RPBE run on monoclinic LiInCo2O4 in C2/m, on the lattice of LiAgCo2O4 finished: calculated band gap = 0.0 eV
DFT (PBEsol) run on rhombohedral Ge2BiSbSe5 in R3m, +1% biaxial strain in the (0001) plane (remark: doubtful: the gap is so narrow that the bands may be crossed or inverted) finished: calculated band gap = 0.1 eV
DFT (PBEsol) run on trigonal Au5Pd3Sn8 in P-3m1 finished: calculated band gap = 0.0 eV
DFT (PBE) run on rocksalt indium nitride in Fm-3m (remark: doubtful: the gap is so narrow that the bands may be crossed or inverted) finished: calculated band gap = 0.1 eV [measured: InN (P63mc): band gap = 0.7 eV (approximate)]
DFT-LDA run on hexagonal WMo2ReSe8 in P-6m2 finished: calculated band gap = 0.0 eV
PBE0@PBE run on InGa3P4 in Pm finished: calculated band gap = 2.4 eV
HSE06@PBE run on ordered In0.375Ga0.625Se, isolated sheet, -2% biaxial strain in its plane finished: calculated band gap = 2.9 eV
PBE0@PBE run on monoclinic KAu3S2 in C2/m, +1.5% uniaxial strain along [001] finished: calculated band gap = 2.8 eV
LAK run on tetragonal Ge2SiN4 in I-42d, -0.75% biaxial strain in the (100) plane finished: calculated band gap = 3.7 eV
WC run on orthorhombic dinickel germanide, -0.75% biaxial strain in the (001) plane finished: calculated band gap = 0.0 eV
DFT-LDA run on In2SeS in P-6m2, -1.6% biaxial strain in the (0001) plane finished: calculated band gap = 0.6 eV
r2SCAN meta-GGA run on rhombohedral ordered Ga0.5Al0.5P0.5Sb0.5 in R3m finished: calculated band gap = 0.7 eV